Calculated properties

Crystal	Space group	Method	Remark	Formation energy [eV per atom]
Mg2Hg4TeSe5	Cm, #8	PET-OMat-S (machine-learned potential)	-	-0.50
CsKLi2Te2	P4mm, #99	PBEsol	-	-1.06
Mg3Hg4S5Se2	R3m, #160	MS-PBEl	doubtful: it includes the strain energy of another functional's geometry	-0.64
CsIF2	P63/mmc	PBEsol+D3(BJ)	-	-2.18
BaPb3O4	I4mm, #107	PBEsol	doubtful: it relaxed to a cell whose proportions differ from the given one's by over 8%	-1.47
CaAuAgIn	F-43m, #216	PBEsol	-	-0.46
Cd2ZrN2	P-3m1, #164	r2SCAN	-	-0.67
MgSnCu3Ag	R3m, #160	optB86b-vdW	doubtful: it includes the strain energy of another functional's geometry	-0.08
Zn2SnSiBiAs3	P1, #1	PBEsol	-	-0.04
TiOs2Pb	Fm-3m, #225	HSE06	-	0.01
CuAuSn	F-43m, #216	PBEsol	-	-0.07
ZnPt2In	Pmm2	LDA	-	-0.43